First-principles data

Q: What does r2SCAN meta-GGA give for interstitial Zn in HfMoC2 (space group R3m)?
A: The binding energy of one added Zn atom is -5.44 eV, the voltage for one added Zn atom is -2.72 V, the volume that one added Zn atom takes up is 13.6 Å³ and the change of the cell's net moment with one Zn atom added is 0.00 μB.

Q: What does r2SCAN meta-GGA give for interstitial Zn in low-pressure magnesium boron nitride (remark: may include the filling of a band)?
A: The binding energy of one added Zn atom is -3.56 eV and the voltage for one added Zn atom is -1.78 V.

Task: estimate the r2SCAN meta-GGA result for interstitial Zn in Zr4Sr4O11 (space group Pm, #6) (remark: for that concentration alone).
Answer: binding energy of one added Zn atom -3.72 eV

Q: What does r2SCAN meta-GGA give for interstitial Zn in Hf2Al4C5 (space group R-3m)?
A: The binding energy of one added Zn atom is -1.52 eV, the voltage for one added Zn atom is -0.76 V, the volume that one added Zn atom takes up is 8.0 Å³ and the change of the cell's net moment with one Zn atom added is 0.00 μB.

Q: What does r2SCAN meta-GGA give for interstitial Zn in YTa2N4 (space group Cmcm)?
A: The binding energy of one added Zn atom is -3.18 eV, the voltage for one added Zn atom is -1.59 V, the volume that one added Zn atom takes up is 12.7 Å³ and the change of the cell's net moment with one Zn atom added is 0.00 μB.

Q: What does r2SCAN meta-GGA give for interstitial Zn in zincblende indium(III) nitride?
A: The binding energy of one added Zn atom is -2.33 eV, the voltage for one added Zn atom is -1.16 V, the volume that one added Zn atom takes up is 18.0 Å³ and the change of the cell's net moment with one Zn atom added is 0.00 μB.

Q: What does r2SCAN meta-GGA give for interstitial Zn in rocksalt cadmium(II) sulfide (remark: sensitive to the k-mesh, may include the filling of a band)?
A: The binding energy of one added Zn atom is -1.11 eV and the voltage for one added Zn atom is -0.55 V.

Q: What does r2SCAN meta-GGA give for interstitial Zn in W3Ti (space group Fm-3m, #225)?
A: The binding energy of one added Zn atom is -6.76 eV, the voltage for one added Zn atom is -3.38 V, the volume that one added Zn atom takes up is 20.8 Å³ and the change of the cell's net moment with one Zn atom added is 0.00 μB.

Task: estimate the r2SCAN meta-GGA result for interstitial Zn in orthorhombic lutetium molybdate.
Answer: binding energy of one added Zn atom -1.84 eV, voltage for one added Zn atom -0.92 V, volume that one added Zn atom takes up -24.4 Å³ and change of the cell's net moment with one Zn atom added 0.00 μB

Q: What does r2SCAN meta-GGA give for interstitial Zn in Cu7Ge (space group Fm-3m) (remark: with one Cu atom pushed out of its site, sensitive to the k-mesh, with the framework broken)?
A: The binding energy of one added Zn atom is -2.82 eV.

Q: What does r2SCAN meta-GGA give for interstitial Zn in Al3Hf3C5 (space group P6_3/mmc, #194)?
A: The binding energy of one added Zn atom is -5.51 eV, the voltage for one added Zn atom is -2.75 V, the volume that one added Zn atom takes up is 13.5 Å³ and the change of the cell's net moment with one Zn atom added is 0.00 μB.

Task: estimate the r2SCAN+rVV10 result for interstitial Zn in ordered Mg0.25Cd0.75Te (space group Amm2, #38).
Answer: binding energy of one added Zn atom -1.79 eV, voltage for one added Zn atom -0.89 V, volume that one added Zn atom takes up 14.9 Å³ and change of the cell's net moment with one Zn atom added 0.00 μB